Formula	Space group	Case	Functional	Result
SnSi2CGe2	Imm2	+2.4% strain applied along the [010] axis	PBE	D(E) averaged from about 0.2 eV below to about 0.2 eV above EF 0.017 states/eV per atom; E_strain 5.535 meV per atom; uniaxial tensile stress (negative in compression) 3.689 GPa
L10 CuAu	P4/mmm	-	LDA	D(E) averaged from about 0.2 eV below to about 0.2 eV above EF 0.316 states/eV per atom